| Compound | Space group | Case | Functional | Remark | Result |
|---|---|---|---|---|---|
| Ag5AuCu2 | P1 | - | r2SCAN | - | density of states within about 0.4 eV of the Fermi energy 0.263 states/eV per atom; total-energy difference E − E(ordered Pmm2) 12.68 meV/atom |
| Ti2Se3Te | P-6m2 | -1.2% uniaxial strain along [0001] | HSE06+D3(BJ) | - | density of states within about 0.4 eV of the Fermi energy 0.270 states/eV per atom |
| NbS4Se4W3 | Imm2 | under uniaxial strain of +2% in the [001] direction | vdW-DF-C09 | - | density of states within about 0.4 eV of the Fermi energy 0.302 states/eV per atom |
| FePt2Zn | Pmmm | parallel magnetic moments | PBEsol | - | density of states within about 0.4 eV of the Fermi energy 0.611 states/eV per atom; near-EF spin polarization -54.12 %; largest local spin magnetic moment μ_spin 3.052 μB |
| CeIr3 | R-3m | under uniaxial strain of +1.6% in the [11-20] direction | PBEsol | - | density of states within about 0.4 eV of the Fermi energy 1.528 states/eV per atom; total energy per atom referenced to zero strain 1.718 meV/atom; uniaxial normal stress (compression negative) 2.440 GPa |
| 4Hb-tantalum(IV) selenide | P6_3/mmc | under uniaxial strain of -0.8% in the [11-20] direction | r2SCAN+D3(BJ) | - | density of states within about 0.4 eV of the Fermi energy 0.527 states/eV per atom; total energy per atom referenced to zero strain 0.716 meV/atom; uniaxial normal stress (compression negative) -1.220 GPa |
| Ge2Ir5Ni2Si2 | P3m1 | - | PBEsol | - | density of states within about 0.4 eV of the Fermi energy 0.712 states/eV per atom |
| CrRuIrGa | R3m | - | r2SCAN | doubtful: the average over energy may be far from the value at the Fermi level itself, and can even change the other way | density of states within about 0.4 eV of the Fermi energy 0.277 states/eV per atom |
| Ru3Ta8Zn | P4/mmm | - | HISS+SOC | - | density of states within about 0.4 eV of the Fermi energy 0.501 states/eV per atom |
| Hf6Zn4InPb | I4/mmm | - | SCAN+rVV10 | - | density of states within about 0.4 eV of the Fermi energy 0.702 states/eV per atom |
| Co5Nb | Cmmm | ferromagnetic | PBEsol+SOC | - | density of states within about 0.4 eV of the Fermi energy 1.168 states/eV per atom; largest local spin magnetic moment μ_spin 1.186 μB; largest magnitude of the atomic orbital moment μL 0.052 μB |
| C2Ge10SiSn3 | Cm | under uniaxial strain of +2.4% in the [010] direction | r2SCAN | - | density of states within about 0.4 eV of the Fermi energy 0.143 states/eV per atom; total energy per atom referenced to zero strain 4.166 meV/atom; uniaxial normal stress (compression negative) 2.632 GPa |
| Ag5Au5Pt2 | Pmmm | under uniaxial strain of -1% in the [010] direction | vdW-DF-C09 | - | density of states within about 0.4 eV of the Fermi energy 0.379 states/eV per atom |
| Fr8Pd4SbP3 | Imm2 | - | r2SCAN | - | density of states within about 0.4 eV of the Fermi energy 0.497 states/eV per atom |
| S2Se6Sn3V | P2/m | - | rev-vdW-DF2 | - | density of states within about 0.4 eV of the Fermi energy 0.394 states/eV per atom; near-EF spin polarization 39.19 %; largest local spin magnetic moment μ_spin 1.081 μB |
| GeNbNi | Pnma | (001) in-plane biaxial strain of -2% | r2SCAN | - | density of states within about 0.4 eV of the Fermi energy 0.597 states/eV per atom; total energy per atom referenced to zero strain 12.59 meV/atom; mean in-plane stress σ∥ (positive = tensile) -7.089 GPa |